First-principles data

According to HSE12s, Cu3AsTe4 (I-42m) has a near-Fermi-level density of states (DOS, window half-width ≈ 0.2 eV) of 0.126 states/eV per atom.
According to vdW-DF2, tin germanide (SnGe) (No. 12) ((001) biaxial strain, ε = -1.6%) has a near-Fermi-level density of states (DOS, window half-width ≈ 0.2 eV) of 0.034 states/eV per atom.
According to v2-sregTM, the Ca-Pt-Ga-Pb compound CaPt2GaPb (No. 129) (-2.4% biaxial (001) strain at constant perpendicular cell length) has a near-Fermi-level density of states (DOS, window half-width ≈ 0.2 eV) of 0.458 states/eV per atom.
According to HSE06+D3(BJ), Bi3S4 (R-3m) (+1.6% biaxial strain in the (0001) plane) has a near-Fermi-level density of states (DOS, window half-width ≈ 0.2 eV) of 0.296 states/eV per atom, a total energy per atom referenced to zero strain of 4.231 meV atom⁻¹ and an avg. in-plane stress (+ = tension) of 1.600 GPa.
At the N12 level, strontium rhodium iridium germanide (SrRhIrGe2) (No. 119) shows a near-Fermi-level density of states (DOS, window half-width ≈ 0.2 eV) of 0.304 states/eV per atom.
At the r²SCAN+rVV10 level, scandium aluminum indium silicide (Sc4AlInSi4) (No. 83) (applied [110]–[001] shear of +6.75%) shows a near-Fermi-level density of states (DOS, window half-width ≈ 0.2 eV) of 0.343 states/eV per atom, a total energy per atom referenced to zero strain of 23.81 meV atom⁻¹ and a shear stress of 6.307 GPa.
According to DFT (LDA), cadmium molybdenum fluoride (CdMoF6) (No. 148) (lattice fixed to that of ZnMoF6) has a near-Fermi-level density of states (DOS, window half-width ≈ 0.2 eV) of 0.875 states/eV per atom, a spin polarisation in the vicinity of the Fermi level of 100 % and a largest atomic spin magnetic moment of 1.580 Bohr magnetons.
According to optB88-vdW, the Hf-Ti-In compound Hf3Ti2In3 (No. 71) (applied [001]–[100] shear of +2.4%) has a near-Fermi-level density of states (DOS, window half-width ≈ 0.2 eV) of 0.822 states/eV per atom.
At the SCAN level, the Ta-Mn-Ni-Rh compound TaMnNi5Rh (No. 47) shows a near-Fermi-level density of states (DOS, window half-width ≈ 0.2 eV) of 0.643 states/eV per atom, a spin polarisation in the vicinity of the Fermi level of -35.42 % and a largest atomic spin magnetic moment of 3.793 Bohr magnetons.
At the rVV10 level, ScGe3 (Cmcm) shows a near-Fermi-level density of states (DOS, window half-width ≈ 0.2 eV) of 0.364 states/eV per atom.
According to rev-vdW-DF2, silver fluoride (AgF2) (No. 71) (+4.5% biaxial (010) strain at constant perpendicular cell length) has a near-Fermi-level density of states (DOS, window half-width ≈ 0.2 eV) of 0.556 states/eV per atom, a mean Fermi velocity ⟨vF⟩ of 2.135 10⁵ m/s, a total energy per atom referenced to zero strain of 25.00 meV atom⁻¹ and an avg. in-plane stress (+ = tension) of 6.343 GPa.
At the r²SCAN+SOC level, the Mn-Co compound MnCo (No. 123) (remark: not the ground state; doubtful) shows a near-Fermi-level density of states (DOS, window half-width ≈ 0.2 eV) of 1.019 states/eV per atom, a largest atomic spin magnetic moment of 1.861 Bohr magnetons and a maximum absolute site-resolved orbital moment m_orb of 0.032 Bohr magnetons.
According to r²SCAN+D3(BJ), Pt3TeS3Se2 (No. 156) has a near-Fermi-level density of states (DOS, window half-width ≈ 0.2 eV) of 0.143 states/eV per atom.
At the r²SCAN+rVV10 level, the Ru-Pt-Ni-Al compound Ru3PtNiAl5 (No. 99) shows a near-Fermi-level density of states (DOS, window half-width ≈ 0.2 eV) of 0.380 states/eV per atom.
According to DFT-r2SCAN, ZrMo3 (Immm) (on the lattice of TiMo3) has a near-Fermi-level density of states (DOS, window half-width ≈ 0.2 eV) of 0.545 states/eV per atom and a mean Fermi velocity ⟨vF⟩ of 6.828 10⁵ m/s.
According to PBEsol+SOC, the Co-Au compound CoAu3 (No. 139) (remark: not the ground state) has a near-Fermi-level density of states (DOS, window half-width ≈ 0.2 eV) of 1.258 states/eV per atom, a largest atomic spin magnetic moment of 1.749 Bohr magnetons and a maximum absolute site-resolved orbital moment m_orb of 0.096 Bohr magnetons.